Simulation summary

Within r²SCAN+rVV10, silicon-site antimony (SbSi) in L12 Ni3Si (1 of 8 replaced) (remark: doubtful: it includes the strain energy of another functional's geometry) is found to have a substitution energy E_sub of 1.60 eV.
Within HSE, titanium-site niobium (NbTi) in α-TiPd (1 of 16 replaced) (remark: doubtful: the cells may differ in a second way, such as a distortion that only some of them made, so their differences needn't come from the stated change) is found to have a substitution energy E_sub of 0.31 eV.
Gold-site copper (CuAu) in Pt3Au2 (P-3m1, #164) (1 of 14 replaced) was studied in GGA-PBEsol, where its substitution energy E_sub equals -0.45 eV.
Molybdenum-site tantalum (Ta_Mo) in V2MoAl (P4_2/mmc, #131) (1 of 8 replaced) was studied in r²SCAN+rVV10, where its substitution energy E_sub equals 0.41 eV.
Within HSE, oxygen-site nitrogen (NO) in BNbO4 (F-43m, #216) (1 of 16 replaced) (remark: doubtful: it includes the strain energy of another functional's geometry) is found to have a substitution energy E_sub of 5.43 eV.
Gallium-site zinc (ZnGa) (site 3 of 4) in In3Ga4P5As2 (R3m, #160) (1 of 12 replaced) was studied in mBEEF (remark: doubtful: it includes the strain energy of another functional's geometry), where its substitution energy E_sub equals 0.76 eV.
Aluminum-site iridium (IrAl) (site 1 of 4) in kyanite (Al2SiO5) (1 of 8 replaced) was studied in r²SCAN, where its substitution energy E_sub equals 7.73 eV.
Within WC, sulfur-site chlorine (ClS) in KLiS (P6_3/mmc, #194) (1 of 8 replaced) (remark: doubtful: it includes the strain energy of another functional's geometry) is found to have a substitution energy E_sub of 0.90 eV.
Tin-site cadmium (CdSn) in Cu2Sn (P4/nmm, #129) (1 of 8 replaced) was studied in LDA (remark: doubtful: it includes the strain energy of another functional's geometry), where its substitution energy E_sub equals 0.34 eV.
Within vdW-DF-cx, copper-site gold (AuCu) in MgCuO2 (Cmme, #67) (1 of 8 replaced) (remark: doubtful: it includes the strain energy of another functional's geometry) is found to have a substitution energy E_sub of 2.26 eV.
Within PET-OMat-S (machine-learned potential), Pd substituting for Cu in MgTiCu4In2 (P4/mmm) (1 in 16) is found to have a substitution energy E_sub of -1.08 eV.
Oxygen-site arsenic (AsO) in cubic SrTiO3 (Pm-3m, #221) (1 of 24 replaced) was studied in HSE (remark: doubtful: it includes the strain energy of another functional's geometry), where its substitution energy E_sub equals 9.63 eV.
Within r²SCAN, selenium-site arsenic (AsSe) (site 1 of 2) in CdSe (Pmmn, #59) (1 of 12 replaced) is found to have a substitution energy E_sub of 2.12 eV.
Within PET-OMAD-S (machine-learned potential), titanium-site silver (AgTi) in Hf2NbTi2C5 (R-3m, #166) (1 of 8 replaced) is found to have a substitution energy E_sub of 7.08 eV.
Within r²SCAN+SOC, platinum-site lead (PbPt) in Pt3Bi2Se2 (I2_13, #199) (1 of 12 replaced) (remark: doubtful: it includes the strain energy of another functional's geometry) is found to have a substitution energy E_sub of 1.23 eV.
Na substituting for Ca in Ca2PtZn3Ga4 (P-4m2) (1 in 8) was studied in HSE (remark: doubtful), where its substitution energy E_sub equals 1.53 eV.
Ge substituting for Sn in Pd5SnP (P4/mmm) (1 in 4) was studied in LDA (remark: doubtful: it includes the strain energy of another functional's geometry), where its substitution energy E_sub equals 0.66 eV.
Within rVV10, P substituting for Te (site 2 of 4) in WMo2Se2Te4 (P3m1) (1 in 28) is found to have a substitution energy E_sub of 0.37 eV.
Bismuth-site cadmium (CdBi) in Ca5Bi3 (P6_3/mcm, #193) (1 of 12 replaced) was studied in r²SCAN+SOC (remark: doubtful: it includes the strain energy of another functional's geometry), where its substitution energy E_sub equals 2.03 eV.
Copper-site iron (FeCu) (6-fold site) in Co3Cu3S8 (R-3m, #166) (1 of 6 replaced) was studied in OFR2 (remark: doubtful: it includes the strain energy of another functional's geometry), where its substitution energy E_sub equals -1.17 eV.
Within TM, silver-site sodium (NaAg) in AgAuGa2Se4 (I-4, #82) (1 of 5 replaced) (remark: doubtful: it includes the strain energy of another functional's geometry) is found to have a substitution energy E_sub of -1.84 eV.
Within TM, arsenic-site antimony (SbAs) (next to 3 Hf and 3 Y) in Y5Hf3As8 (R-3m, #166) (1 of 16 replaced) (remark: doubtful: it includes the strain energy of another functional's geometry) is found to have a substitution energy E_sub of 1.13 eV.
Boron-site nitrogen (NB) (next to 5 B and 1 C) in B13C2 (R-3m, #166) (1 of 52 replaced) was studied in BEEF-vdW (remark: doubtful: it includes the strain energy of another functional's geometry), where its substitution energy E_sub equals 0.48 eV.
Within HSE, Ga substituting for Sn in Pd6SnTe2 (Cm) (1 in 4) is found to have a substitution energy E_sub of 0.00 eV.
Vanadium-site titanium (Ti_V) (site 2 of 3) in V7Ir (I4/mmm, #139) (1 of 28 replaced) was studied in MACE-MPA-0 (machine-learned potential), where its substitution energy E_sub equals 0.33 eV.
Zirconium-site tin (SnZr) in SrZrGeO5 (C2/c, #15) (1 of 4 replaced) was studied in r²SCAN, where its substitution energy E_sub equals 5.48 eV.
Zinc-site silicon (SiZn) in ilmenite-type ZnGeO3 (1 of 8 replaced) was studied in r²SCAN, where its substitution energy E_sub equals 2.71 eV.
Within rev-vdW-DF2, silicon-site gallium (GaSi) (site 2 of 2) in MoSi7C8 (I-4m2, #119) (1 of 14 replaced) (remark: doubtful: it includes the strain energy of another functional's geometry) is found to have a substitution energy E_sub of 0.74 eV.
Within mBEEF, sulfur-site antimony (SbS) (site 1 of 6) in NbWMoS6 (P3m1, #156) (1 of 24 replaced) (remark: doubtful: it includes the strain energy of another functional's geometry) is found to have a substitution energy E_sub of 1.98 eV.
Within r²SCAN+D4, sulfur-site chlorine (ClS) (site 2 of 4) in SrB2S4 (Cc, #9) (1 of 24 replaced) is found to have a substitution energy E_sub of 1.44 eV.
Within r²SCAN+SOC, iridium-site vanadium in CaIrO3 (P6_322, #182) (1 of 6 replaced) is found to have a substitution energy E_sub of -5.87 eV.
Zinc-site indium (InZn) (6-fold site) in SrZn5 (P6/mmm, #191) (1 of 30 replaced) was studied in GGA-PBEsol, where its substitution energy E_sub equals 0.26 eV.